Computed values

r2SCAN+rVV10 run on Mg2GaSbN4 in Pc finished: magnetization M = 0.0 Bohr magnetons per atom
r2SCAN+U run on monoclinic O₆TaTi₂ in C2/m finished: ρ_calc = 6.42 g/cm³, E_compound − E_competing phases = 48 meV per atom
r2SCAN+rVV10 run on Ca2Hg in Pnma finished: formation energy per atom = -0.4 eV per atom [expt.: formation enthalpy -120 kJ/mol (298 K, Knudsen effusion mass spectrometry)]
r2SCAN+rVV10 run on LiI in P63mc finished: bulk modulus K = 17 GPa [expt.: LiI (rocksalt, Fm-3m): bulk modulus 19.2 GPa (298 K, room-temperature data)]
DFT-r2SCAN run on ilmenite-type zinc metatitanate in R3̄, (0001) facet (remark: on (0001), next to O and Zn) finished: activation barrier E_a for H₂(ads) dissociation calculated with the r2SCAN functional = 0.80 eV, energy barrier for dissociating gaseous H₂ on the surface (r²SCAN) = 0.699 eV, r2SCAN energy of H₂ fragments coadsorbed on neighboring sites = -0.04 eV, DFT-r2SCAN transition-state energy for bond cleavage in H₂ = 0.70 eV
DFT-r2SCAN run on orthorhombic La₄Ru in Pbcm finished: magnetization M = 0.0 Bohr magnetons per atom
DFT-r2SCAN run on orthorhombic cesium zirconate in Cmcm finished: shear modulus μ = 20 GPa, E-modulus = 52 GPa
DFT-r2SCAN run on cubic La₃MgO in Pm3̄m, (100) facet finished: r2SCAN molecular adsorption energy of N₂ = -3.29 eV
DFT-r2SCAN run on monoclinic C₃Ti₅V in C2/m finished: weighted surface energy of the Wulff shape = 2.17 J m-2, flatness of the equilibrium crystal shape = 1, elongation of the Wulff shape = 1.01, Wulff crystal sphericity = 0.89, E_f of a 5 nm nanoparticle = -0.453 eV per atom
the study of adsorption in HSE06 (starting from r2SCAN+rVV10's structures) run on triclinic AsCdGePSn in P1, (001) facet finished: energy of adsorption of CO from the Heyd–Scuseria–Ernzerhof (HSE06) functional = -0.20 eV
r2SCAN+rVV10 run on monoclinic HfTe₁₀Ti₄ in C2/m finished: ρ_calc = 6.51 g/cm³, E_compound − E_competing phases = 6 meV per atom, cohesive energy per atom = 4.28 eV per atom, DOS(E_F) = 0.39 per eV per atom
DFT-r2SCAN run on cubic Ge₁₆Mg₃₁Tl in I4̄3m finished: shear modulus μ = 42 GPa, E-modulus = 100 GPa
derived from HSE06, and from the study of doping limits (r2SCAN+rVV10, against HSE06's band edges) run on orthorhombic Cu₂HgIn₂S₅ in C222₁ finished: doping-limit window width = 0.38 eV
DFT-r2SCAN run on orthorhombic Al₄GaSb₅ in Imm2 finished: formation energy E_f of the most favorable swap defect between two different elements = 0.00 eV
r2SCAN+rVV10 run on tetragonal Ba₃Hf₂O₇ in I4/mmm, (001) facet finished: electron affinity E_ea calculated with a semilocal XC functional = -0.09 eV, semi-local DFT ionization potential (IP) = 4.06 eV
DFT-r2SCAN run on GdTiO3 in Pnma finished: bulk modulus K = 193 GPa